DFT results

When SiH3Br* → SiH2Br* + H* on the Mo/Si-terminated (110) surface of tetragonal MoSi2 is calculated with RPBE//rev-vdW-DF2 (remark: not checked against measurements), the reaction energy (each species adsorbed separately) is 0.12 eV.

We ran HISS on La incorporated on the Zr sublattice (La_Zr) in ordered Hf0.5Zr0.5O2 (space group Pc) (net spin 3 μB at charge +2 and 2 μB at charge +1) (remark: the same atoms are lower as another defect; the spin is unsure; the host also self-traps holes; such values missed their lab check) and found that its vertical photoionization energy (hole release from charge +2) is 2.45 eV.

When an O atom (bonded to 2 Ga and 1 Zn; 2.22 Å from the defect) at an O vacancy holding two H (charge 0; as two H on metals; the missing O was bonded to 3 Ga; nearest metals Ga at 1.7 Å, Ga at 1.9 Å, Ga at 2.1 Å, Zn at 2.9 Å and Ga at 3.0 Å) in a-GaZnO (Ga:Zn = 5:1) is calculated with r²SCAN (remark: such values missed their lab check; a learned potential made the glass), the quadrupole coupling C_Q of ¹⁷O is 4.51 MHz and the field-gradient asymmetry η is 0.46.

We ran LAK + Landauer transport on Mo at the Σ3 (112)[1-10] symmetric tilt grain boundary in fcc Ir (substituting for Ir, 1.38 solute atoms per nm²) (remark: the same calculation in r2SCAN missed its lab check on pure metals' clean boundaries; the solute hardly binds there; the solute's site lies off the boundary plane; may not be converged) and found that its specific resistance added to the clean boundary's is 0.054 fΩ m², its specific resistance is 0.657 fΩ m², its mean electron reflection probability is 56.3 % and its Landauer conductance per area is 0.8570 ×10¹⁵ S/m².

We ran r2SCAN on HSE06 geometries on W on Al's site in wurtzite AlN (space group P63mc) (charge 0, spin 3/2, about Cs symmetry, nucleus: Al with 4 N at 1.87 to 1.90 Å, 3.18 Å from the atom with the most spin, mean of 2 alike) (remark: the ground state is unsure) and found that its quadrupole coupling eQVzz/h of ²⁷Al is -2.45 MHz and its net spin on the atom (in its Voronoi cell) is 0.015 electrons.

When interstitial hydrogen in amorphous indium silicon oxide (In:Si = 5:1) (mean over sites) is calculated with HSE06 (relaxed in HSE06) (remark: a learned potential made the glass; not checked against measurements; the RPA puts such levels lower in energy), the transition level below conduction band (+1/-1, counting only the hydride at -1) is -1.04 eV.

When an O atom (bonded to 4 In at 2.07 to 2.30 Å) in amorphous In-Ga-Zn oxide (In:Ga:Zn = 3:2:1) (defect-free, quenched sample 6) is calculated with r2SCAN with semicore states (remark: such values missed their lab check; a learned potential made the glass), the quadrupole coupling C_Q of ¹⁷O is -1.61 MHz.

We ran r²SCAN on polar orthorhombic ZrO2 (space group Pca2_1) with 6.25% of the cations replaced by V and 3.12% of the anions replaced by N (stress-free, one quasi-random Zr30V2O62N2 cell) and found that its mean static permittivity (at fixed strain) is 27.9, its static permittivity along the long axis a (at fixed strain) is 22.4, its static permittivity along b (at fixed strain) is 30.0 and its static permittivity along the polar axis c (at fixed strain) is 31.3.

We ran PBEsol on the band of the antisymmetric C-H stretch of CH3 bonded to C (2 modes per cell) at the reacting site after the step EtSH → SEt* + H* (EtSH dissociates at a bond to H) on W(110) (clean) (1.1 nm² cell) (remark: the product may have lower forms) and found that its mean length of the stretching bonds is 1.104 Å.

When an O atom (neighbours Zn at 1.86 Å (which has 4 O), Zn at 1.90 Å (4 O), Zn at 1.91 Å (5 O)) in a-InZnO (In:Zn = 1:5) (defect-free, quenched sample 6, rearranged to a lower form, 1 eV broadening, energy scale calibrated to ZnO's measured peak) is calculated with r2SCAN with half a core hole (remark: not checked against measurements; a learned potential made the glass), the peak cross-section of the O K-edge absorption (1st of 4 peaks) is 0.94 Mb, the peak cross-section of the O K-edge absorption (2nd of 4 peaks) is 0.84 Mb, the peak cross-section of the O K-edge absorption (3rd of 4 peaks) is 0.83 Mb and the peak cross-section of the O K-edge absorption (4th of 4 peaks) is 0.48 Mb.

We ran r2SCAN+rVV10 on Al(100) + 3.1 Br/nm² (adsorbed on the bare surface) (1.27 nm² cell) (remark: a rebuilt layer, which a real surface needn't reach; from a provisional projection) and found that its mean Br-Al ICOHP (added Br bonded to 2 Al) is -3.72 eV and its mean Br-Al bond order ICOBI (added Br bonded to 2 Al) is 0.53.

We ran r2SCAN with HSE06 band edges on Sr incorporated on the Ga sublattice (Sr_Ga) in ordered Ga0.875Al0.125As (space group F-43m) (an ordered alloy, on the 24g site with 4 As neighbours at a mean 2.46 Å) (remark: spin-orbit coupling matters here, and is left out; this method missed its lab check) and found that its transition level above valence band (0/-1) is 0.47 eV and its transition level below conduction band (0/-1) is 1.01 eV.